crystal & space group & functional & result & expt. \\
\hline
Si7C & I-42m & PET-OMAD-S (machine-learned potential) & modulus of rigidity (Hill average) 66.67 GPa; isotropic Young's modulus in the Voigt–Reuss–Hill (VRH) scheme 166.2 GPa; C11 175.9 GPa; C12 76.33 GPa; C13 77.16 GPa; C33 171.9 GPa & - \\
Sn2GeSi & C2 & GFN1-xTB (tight binding) & modulus of rigidity (Hill average) 25.26 GPa; isotropic Young's modulus in the Voigt–Reuss–Hill (VRH) scheme 67.46 GPa; Poisson's ratio (Hill) 0.335; Vickers hardness HV from an empirical formula 3.815 GPa; vL (polycrystal) 4.465 km/s; S-wave velocity of the polycrystalline material 2.223 km/s & - \\
TaNiGe & P-6m2 & MACE-MPA-0 (machine-learned potential) & modulus of rigidity (Hill average) 79.19 GPa; isotropic Young's modulus in the Voigt–Reuss–Hill (VRH) scheme 213.3 GPa; C11 336.4 GPa; C12 172.7 GPa; C13 203.1 GPa; C33 264.8 GPa & - \\
BeMg4Se3Te2 & Imm2 & PBEsol & modulus of rigidity (Hill average) 15.82 GPa; isotropic Young's modulus in the Voigt–Reuss–Hill (VRH) scheme 42.66 GPa; Poisson's ratio (Hill) 0.348; vL (polycrystal) 4.268 km/s; S-wave velocity of the polycrystalline material 2.061 km/s & - \\
Y4S3O4 & Amm2 & SevenNet-0+D3(BJ) (machine-learned potential) & modulus of rigidity (Hill average) 42.98 GPa; isotropic Young's modulus in the Voigt–Reuss–Hill (VRH) scheme 113.0 GPa; Poisson's ratio (Hill) 0.315; vL (polycrystal) 5.864 km/s; S-wave velocity of the polycrystalline material 3.047 km/s; Debye temperature (elastic) 396.2 K & - \\
HgZn3SeTe3 & R3m & PBEsol & modulus of rigidity (Hill average) 20.42 GPa; isotropic Young's modulus in the Voigt–Reuss–Hill (VRH) scheme 53.86 GPa; C11 78.63 GPa; C12 34.37 GPa; C13 31.92 GPa; C33 92.72 GPa & - \\
AgTlTe & P-6m2 & PBEsol & modulus of rigidity (Hill average) 11.76 GPa; isotropic Young's modulus in the Voigt–Reuss–Hill (VRH) scheme 31.84 GPa; energy difference ΔE with respect to the Pnma phase 42.04 meV per atom; Poisson's ratio (Hill) 0.354; vL (polycrystal) 2.488 km/s; S-wave velocity of the polycrystalline material 1.182 km/s & - \\
BiInO2S & P4mm & PBEsol & modulus of rigidity (Hill average) 28.45 GPa; isotropic Young's modulus in the Voigt–Reuss–Hill (VRH) scheme 77.40 GPa; C11 153.9 GPa; C12 89.44 GPa; C13 56.37 GPa & - \\
PdNi5 & P-6m2 & PET-OMat-S (machine-learned potential) & modulus of rigidity (Hill average) 66.40 GPa; isotropic Young's modulus in the Voigt–Reuss–Hill (VRH) scheme 178.6 GPa; C11 301.3 GPa; C12 153.0 GPa; C13 125.2 GPa; C33 321.0 GPa & - \\
rhombohedral BiAlO3 & - & r2SCAN & modulus of rigidity (Hill average) 77.49 GPa; isotropic Young's modulus in the Voigt–Reuss–Hill (VRH) scheme 196.2 GPa; C11 318.3 GPa; C12 115.7 GPa; C13 41.90 GPa; C33 247.5 GPa & - \\
HfN & P63/mmc & PET-OMAD-S (machine-learned potential) & modulus of rigidity (Hill average) 152.7 GPa; isotropic Young's modulus in the Voigt–Reuss–Hill (VRH) scheme 380.1 GPa; C11 466.1 GPa; C12 160.7 GPa; C13 124.1 GPa; C33 485.1 GPa & HfN (cubic, Fm-3m): shear modulus 202 GPa; HfN (fcc, Fm-3m): Young's modulus 530 GPa \\
Te2As2S & R-3m & LDA & modulus of rigidity (Hill average) 26.65 GPa; isotropic Young's modulus in the Voigt–Reuss–Hill (VRH) scheme 65.98 GPa; C11 118.0 GPa; C12 26.30 GPa; C13 22.61 GPa & - \\
Sc2Zn & I4/mmm & PET-OMAD-S (machine-learned potential) & modulus of rigidity (Hill average) 35.53 GPa; isotropic Young's modulus in the Voigt–Reuss–Hill (VRH) scheme 90.04 GPa; C11 96.60 GPa; C12 37.33 GPa; C13 56.39 GPa; C33 88.23 GPa & - \\
Au4Cu3 & I4/mmm & SevenNet-l3i5 (machine-learned potential) & modulus of rigidity (Hill average) 13.77 GPa; isotropic Young's modulus in the Voigt–Reuss–Hill (VRH) scheme 39.91 GPa; C11 140.1 GPa; C12 130.4 GPa; C13 129.9 GPa; C33 129.0 GPa & - \\
YZn2Ga2 & I4/mmm & SevenNet-l3i5 (machine-learned potential) & modulus of rigidity (Hill average) 8.45 GPa; isotropic Young's modulus in the Voigt–Reuss–Hill (VRH) scheme 24.49 GPa; C11 97.66 GPa; C12 74.29 GPa; C13 69.61 GPa; C33 104.5 GPa & - \\
MgGa2GeN4 & Pmm2 & PET-MAD-S 1.6 (machine-learned potential) & modulus of rigidity (Hill average) 98.19 GPa; isotropic Young's modulus in the Voigt–Reuss–Hill (VRH) scheme 245.2 GPa; Poisson's ratio (Hill) 0.249; vL (polycrystal) 7.504 km/s; S-wave velocity of the polycrystalline material 4.340 km/s; Debye temperature (elastic) 632.8 K & - \\